Calculated properties

When the (100) face of tetragonal BaCuSeF (space group P4/nmm) (8.3 Å thin film) is calculated with HSE, the surface energy is 0.43 J/m².